Ni3Mn2Nb(PO4)6 [No. 1] by HSE => calculated lowest direct bandgap 0.79 eV